Simulation summary

formula, system, functional, remark, result
gaseous WO2H2, -, PBE0-D3(BJ), -, "W-O bond distance, center to ligand 1.684 Å; W-H bond distance, center to ligand 1.724 Å; intrinsic atomic orbital partial charge on the central tungsten 1.58 e; net Bader charge on the W center 2.50 e"
the transition state of the gas-phase oxygen transfer WOCl4 + CO → WCl4 + CO2, triplet path, ωB97X-D3(BJ), -, W-O distance (breaking bond) 1.93 Å; breaking-bond W-O MBO 1.06; length of the forming C–O bond 2.17 Å; Mayer bond order (MBO) of the C–O bond being formed 0.19
gaseous [WOF4]2, -, PBE0-D3(BJ), -, "W-O bond distance, center to ligand 1.663 Å; shortest W–F bond distance between the central atom and a ligand 1.827 Å; r_max(W–F), central atom to ligand 2.399 Å; intrinsic atomic orbital partial charge on the central tungsten 2.27 e; net Bader charge on the W center 3.31 e; separation of the two central atoms 3.581 Å"
intermediate of the gas-phase oxygen transfer WO3 + CO → WO2 + CO2, "singlet, both breaking and forming bonds present", ωB97X-D3(BJ), -, length of the W–O bond that is cleaved in the reaction 1.97 Å; W-O MBO (bond broken on reaction) 0.84; C–O distance (bond formed in the reaction) 1.35 Å; Mayer bond order of the C–O bond formed in the reaction 0.93
gaseous WO2Cl2, -, PBE0-D3(BJ), -, "W-O bond distance, center to ligand 1.687 Å; W-Cl bond distance, center to ligand 2.245 Å; intrinsic atomic orbital partial charge on the central tungsten 1.67 e; net Bader charge on the W center 2.70 e"
gaseous WO2(NEtMe)2⁻, "doublet, anion of: bis(ethylmethylamido)dioxotungsten", ωB97X-D3(BJ), -, centre-to-ligand W–O distance 1.754 Å; centre-to-ligand W–N distance 2.031 Å; N–W–N valence angle 90 °; smallest ∠(N–W–O) 110 °; maximum bond angle θ(N-W-O) 114 °; O–W–O valence angle 117 °
"intermediate of the aqueous WO2(OH)-OWO2OH + H2PO4⁻ reaction (W–O cleavage, WO3 cluster model)", "3 further explicit waters, etchant at 1 mol/L, a path on which the metal first binds the new group; at this point: with the bond whole and a new group other than water on the metal", B3LYP-D4/C-PCM, -, W(central)–O(leaving) bond length 2.124 Å
the gas-phase reaction WCl5 + HOSiH2OSiH2OH → W(OSiH2OSiH2OH)Cl4 + HCl, second reactant: a molecular model of a pair of neighbouring silanols; surface modeled: silica, ωB97X-D3(BJ), "the new group bends back onto the metal, which a surface may not allow", W-O bond length in the first product (bond formed by the reaction) 1.84 Å; Mayer bond order (MBO) of the newly formed W–O bond in the first product 1.15; H-O bond length in the first product (bond formed by the reaction) 0.97 Å; Mayer bond order (MBO) of the newly formed H–O bond in the first product 0.89; Hirshfeld partial charge on the W atom of the first product 0.56 e